Calculated properties

Formula & Symmetry & Functional & Remark & B/G & Longitudinal speed of sound [km s⁻¹] & Sound velocity v_T (shear mode) [km s⁻¹] & Debye velocity [km s⁻¹] & Characteristic Debye temperature Θ [K] & κ_L,min [W/m·K] \\
\hline
SrCd2As2 & P-3m1 & r²SCAN+rVV10 & - & 1.70 & 4.04 & 2.32 & 2.58 & 261 & 0.56 \\
P1 Se1 Te2 Y4 & P2/m, No. 10 & r²SCAN+rVV10 & metallic, and in good metals electrons carry most of the heat & 1.64 & 4.89 & 2.83 & 3.14 & 316 & 0.67 \\